## OH-terminated amorphous SiO2 (4.1 OH nm⁻²), reaction [C2H2N3]* + Mo(CO)6 → [C2H2N3]Mo(CO)5* + CO at a full inhibitor layer of 1,2,4-triazole (bound by triazole + OH* → C2H2N3* + H2O; 3.4 per nm²), 1.45 nm² cell, gas at 10 Pa
transition-state theory on HSE06-D3(BJ)//r²SCAN+rVV10 results
remark: not checked against measurements; one patch of a glass that a learned potential made; the slab has a lower form; with estimated vibrations
activation energy from the local Arrhenius slope for gaseous product desorption at 250 °C: 0.11 eV
decadic logarithm of the rate constant for release of the gaseous product from the surface in s⁻¹ at 250 °C: 12.4